Relaxed structures from a DFT study of the aqueous equilibrium [Bi(C2H8NO)(OH)(H2O)5]³⁺ + C2H7NO ⇌ [Bi(C2H6NO)(C2H8NO)(H2O)4]³⁺ + 2 H2O; ligand, in any protonation state: ethanolamine

They can include metastable forms and fragments. Learned potentials proposed many of the starting structures.

A dissolved species (1 Bi, 4 C, 22 H, 2 N and 6 O atoms, charge +3, singlet), relaxed in B3LYP-D4 in a continuum of water:
35
pbc="F F F"
Bi -0.828 -0.14 0.964
N 1.216 -0.512 2.195
C 2.35 -0.062 1.359
C 1.937 1.203 0.615
O 0.708 0.999 -0.071
H 1.301 -1.5 2.449
H 1.17 0.019 3.07
H 3.244 0.122 1.975
H 2.576 -0.864 0.642
H 1.839 2.045 1.324
H 2.717 1.466 -0.119
N 1.094 0.027 -2.546
C -0.151 0.054 -3.361
C -1.251 -0.798 -2.756
O -1.718 -0.31 -1.499
H 1.83 0.592 -2.985
H 1.462 -0.929 -2.457
H -0.468 1.103 -3.444
H 0.088 -0.321 -4.366
H -0.896 -1.824 -2.582
H -2.087 -0.842 -3.472
O 0.104 -2.296 0.104
O -0.821 1.657 2.696
O -1.449 -1.494 3.227
O -2.265 1.955 -0.006
H 0.936 0.409 -1.559
H -2.127 0.57 -1.593
H -0.525 -2.746 -0.485
H 0.912 -2.178 -0.425
H -1.515 2.312 2.508
H -1.019 1.317 3.586
H -1.133 -2.412 3.209
H -2.413 -1.568 3.326
H -1.747 2.776 -0.017
H -3.069 2.168 0.494

A dissolved species (1 Bi, 4 C, 26 H, 2 N and 8 O atoms, charge +3, singlet), relaxed in B3LYP-D4 in a continuum of water:
41
pbc="F F F"
Bi -0.648 0.698 0.346
N 0.836 -1.273 0.256
C 0.284 -2.643 0.134
C -0.118 -3.269 1.453
O -1.264 -2.611 2.021
H 1.489 -1.219 1.044
H 1.381 -1.067 -0.591
H 1.049 -3.299 -0.31
H -0.571 -2.619 -0.557
H -0.363 -4.326 1.268
H 0.72 -3.227 2.17
N 0.842 2.097 -1.069
C 2.175 1.658 -1.55
C 2.129 0.815 -2.808
O 1.529 -0.465 -2.551
H 0.964 2.907 -0.454
H 0.276 2.431 -1.856
H 2.785 2.546 -1.78
H 2.681 1.107 -0.744
H 1.564 1.339 -3.599
H 3.162 0.67 -3.159
O -2.689 -0.926 0.41
O -1.132 2.96 1.656
O -0.779 -0.073 2.873
O 1.382 1.368 1.792
O -2.454 2.167 -0.89
O -1.035 -0.167 -1.934
H -1.671 -3.188 2.685
H 1.731 -1.066 -3.285
H -3.409 -0.512 0.914
H -2.348 -1.65 0.987
H -0.318 3.259 2.094
H -1.372 3.682 1.054
H -0.976 -1.033 2.745
H -1.566 0.301 3.3
H 1.21 0.896 2.626
H 2.265 1.083 1.507
H -3.219 2.364 -0.326
H -2.814 1.667 -1.64
H -0.15 -0.398 -2.327
H -1.555 -0.986 -1.909

A dissolved species (1 Bi, 4 C, 24 H, 2 N and 7 O atoms, charge +3, singlet), relaxed in B3LYP-D4 in a continuum of water:
38
pbc="F F F"
Bi 0.349 -0.78 -0.473
N -1.087 2.701 -1.233
C -0.656 2.439 -2.638
C -0.639 0.955 -2.98
O 0.413 0.25 -2.357
H -1.058 3.704 -1.019
H -2.051 2.381 -1.076
H 0.346 2.874 -2.758
H -1.354 2.968 -3.302
H -1.628 0.514 -2.752
H -0.504 0.885 -4.074
N -0.496 0.803 3.045
C 0.422 -0.04 3.862
C 0.62 -1.424 3.282
O 1.408 -1.358 2.088
H -0.644 1.716 3.492
H -1.42 0.362 2.953
H -0.014 -0.131 4.866
H 1.379 0.493 3.94
H -0.356 -1.896 3.072
H 1.14 -2.032 4.038
O 2.785 -0.33 -0.578
O -1.54 -2.288 -1.859
O 0.394 1.212 0.528
O -2.052 -0.125 -0.175
O 1.859 -2.516 -2.029
H 1.549 -2.514 -2.949
H -2.336 -0.099 0.754
H 3.199 -0.42 0.297
H -1.418 -3.241 -1.723
H 1.304 1.55 0.569
H -0.476 2.194 -0.526
H -0.124 0.984 2.059
H 1.785 -3.44 -1.743
H 3.121 -1.079 -1.107
H -2.531 -0.871 -0.582
H 1.766 -2.241 1.907
H -1.454 -2.16 -2.817

A dissolved species (1 Bi, 4 C, 24 H, 2 N and 7 O atoms, charge +3, singlet), relaxed in B3LYP-D4 in a continuum of water:
38
pbc="F F F"
Bi 0.368 0.375 -0.699
N -1.7 1.097 0.368
C -2.982 1.195 -0.367
C -3.345 -0.089 -1.087
O -3.355 -1.174 -0.145
H -1.464 2.015 0.755
H -1.808 0.479 1.179
H -3.78 1.469 0.341
H -2.896 2 -1.11
H -2.616 -0.304 -1.888
H -4.339 0.028 -1.543
N 1.411 -2.273 1.941
C 1.903 -1.141 2.78
C 2.122 0.114 1.948
O 0.919 0.57 1.364
H 0.476 -2.081 1.536
H 2.025 -2.432 1.125
H 1.154 -0.97 3.565
H 2.846 -1.457 3.246
H 2.903 -0.079 1.192
H 2.516 0.891 2.627
O 2.101 -1.706 -0.813
O 0.474 2.878 -0.605
O 2.913 1.033 -1.242
O -0.75 -1.779 0.013
O -0.688 1.509 -2.997
H -3.846 -1.92 -0.523
H 1.35 -3.144 2.482
H 1.864 -2.336 -1.513
H 2.899 -1.252 -1.134
H 1.036 3.166 0.135
H 0.886 3.253 -1.402
H 2.955 1.52 -2.081
H 3.269 1.648 -0.58
H -0.544 -2.49 -0.616
H -1.743 -1.69 0.013
H -1.31 2.227 -2.799
H -1.224 0.848 -3.465

A dissolved species with 12 outer waters (1 Bi, 4 C, 46 H, 2 N and 18 O atoms, charge +3, singlet), relaxed in B3LYP-D4 in a continuum of water:
71
pbc="F F F"
Bi -0.111 0.12 0.57
N 1.909 0.54 1.794
C 2.862 1.204 0.881
C 2.121 2.264 0.077
O 0.969 1.705 -0.546
H 2.298 -0.337 2.16
H 1.687 1.137 2.596
H 3.693 1.658 1.442
H 3.271 0.437 0.208
H 1.82 3.097 0.738
H 2.793 2.67 -0.697
N 1.443 0.785 -3.07
C 0.224 0.423 -3.841
C -0.471 -0.81 -3.292
O -0.981 -0.629 -1.973
H 1.967 1.523 -3.551
H 2.079 -0.034 -2.953
H -0.45 1.291 -3.832
H 0.524 0.226 -4.88
H 0.223 -1.66 -3.244
H -1.29 -1.073 -3.981
O 1.469 -1.716 -0.143
O -0.95 1.735 2.123
O -0.598 -1.205 2.789
O -2.223 1.314 -0.705
H 1.223 1.14 -2.098
H -1.617 0.118 -1.919
H 0.941 -2.553 -0.228
H 1.989 -1.615 -0.984
H -0.943 2.702 1.897
H -0.619 1.612 3.049
H -0.2 -2.118 2.778
H -1.565 -1.315 2.592
H -1.955 2.239 -0.893
H -2.98 1.335 -0.069
O -4.158 1.235 1.198
H -4.058 2.11 1.657
H -5.081 1.197 0.906
O 2.921 -1.527 -2.412
H 3.883 -1.519 -2.293
H 2.717 -2.315 -2.977
O 2.948 -2.309 2.093
H 3.834 -2.682 1.972
H 2.587 -2.168 1.187
O 0.004 0.842 4.477
H -0.566 0.897 5.258
H -0.207 -0.026 4.054
O -0.104 -3.912 -0.039
H 0.02 -4.695 -0.595
H -0.996 -3.546 -0.265
O -2.379 -2.543 -0.594
H -3.094 -2.948 -1.107
H -1.946 -1.892 -1.199
O -0.773 3.604 -1.16
H -0.565 4.104 -1.962
H -0.042 2.933 -1.029
O -3.131 -1.325 1.834
H -3.475 -0.422 1.657
H -2.935 -1.711 0.952
O -1.226 4.301 1.39
H -1.037 4.228 0.419
H -0.661 5.01 1.731
O 2.16 -3.665 -3.906
H 2.312 -3.566 -4.859
H 2.604 -4.496 -3.674
O -3.799 3.705 2.278
H -3.775 3.732 3.247
H -2.901 3.993 1.993
O 0.566 -3.646 2.66
H 0.312 -3.872 1.738
H 1.489 -3.317 2.575

A dissolved species with 12 outer waters (1 Bi, 4 C, 48 H, 2 N and 19 O atoms, charge +3, singlet), relaxed in B3LYP-D4 in a continuum of water:
74
pbc="F F F"
Bi 0.581 -1.368 -0.554
N -0.559 2.2 -1.749
C -0.11 1.798 -3.106
C -0.169 0.288 -3.273
O 0.812 -0.36 -2.488
H -0.343 3.191 -1.53
H -1.589 2.075 -1.649
H 0.918 2.158 -3.247
H -0.763 2.294 -3.838
H -1.184 -0.07 -3.029
H 0.009 0.058 -4.338
N -0.028 -0.001 3.147
C 0.528 -1.178 3.857
C 0.243 -2.473 3.117
O 0.894 -2.54 1.853
H 0.169 0.879 3.655
H -1.057 -0.07 3.016
H 0.073 -1.217 4.857
H 1.61 -1.024 3.972
H -0.836 -2.575 2.928
H 0.559 -3.315 3.754
O 3.073 -1.11 -0.393
O -0.581 -3.242 -2.243
O 0.519 0.609 0.422
O -1.759 -1.28 -0.068
O 1.662 -4.06 -3.468
H 2.092 -3.189 -3.684
H -2.071 -0.81 0.751
H 3.26 -0.192 -0.073
H -0.928 -3.973 -1.709
H 1.434 0.971 0.429
H -0.104 1.627 -1.005
H 0.354 0.123 2.182
H 1.539 -4.505 -4.32
H 3.369 -1.701 0.34
H -2.437 -1.113 -0.778
H 1.869 -2.629 1.967
H 0.215 -3.61 -2.719
O 2.662 -1.581 -3.918
H 3.515 -1.423 -3.488
H 1.994 -1.076 -3.366
O -3.38 1.836 -1.504
H -3.939 2.358 -2.1
H -3.539 0.887 -1.738
O 3.152 1.648 3.295
H 3.128 0.765 3.695
H 2.291 2.062 3.543
O -0.577 2.93 1.494
H -1.556 2.821 1.445
H -0.221 2.088 1.121
O -3.263 2.38 1.157
H -3.406 2.233 0.187
H -3.999 2.93 1.463
O 3.632 -2.723 1.787
H 4.177 -2.322 2.483
H 4.009 -3.606 1.643
O -2.69 -0.068 2.158
H -3.468 -0.516 2.523
H -2.997 0.829 1.87
O 0.678 2.705 3.877
H 0.165 2.948 3.062
H 0.481 3.378 4.545
O -0.069 4.764 -0.494
H 0.848 5.073 -0.454
H -0.187 4.197 0.308
O -3.63 -0.83 -1.95
H -4.484 -1.226 -1.721
H -3.295 -1.336 -2.741
O 3.19 1.411 0.601
H 3.242 1.527 1.587
H 3.611 2.189 0.206
O -2.5 -2.255 -3.929
H -3.039 -2.989 -4.261
H -1.797 -2.676 -3.374
